Computed values

Nb5 Si4 (#92); DFT (r2SCAN); magnetization M 0.00 μB/atom
Ag1 S4 Y6 (#63); DFT (r2SCAN); elongation ratio of the Wulff shape 1.13; flatness of the equilibrium crystal shape 1.063; surface area fraction of the dominant form on the equilibrium crystal shape 50 %; weighted surface energy of the Wulff shape 0.93 J/m²; formation energy of a 5 nm nanoparticle -1.555 eV/atom; sphericity of the Wulff shape 0.89
(221)-oriented Al1 Os1 surface (#221); DFT (r2SCAN); γ_surf 2.75 J/m²
Ag1 Ga2 Mg5 (#55); DFT (r2SCAN); cell volume per atom 19.2 A^3/atom
N5 Sc4 Ta1 (#71); r2SCAN+rVV10; shear modulus of elasticity 188 GPa; tensile modulus 449 GPa
Cs1 Pt2 Te3 (#166); r2SCAN+rVV10; magnetization M 0.00 μB/atom
La1 Ni3 Rh2 (#65); DFT (r2SCAN); cell volume per atom 15.2 A^3/atom
Pd3 Te8 (#148); r2SCAN+rVV10; density ρ 8.04 g/cc; decomposition energy (negative if stable) 33 meV per atom; atomization energy per atom 3.29 eV/atom; Fermi-level density of states 0.47 per eV per atom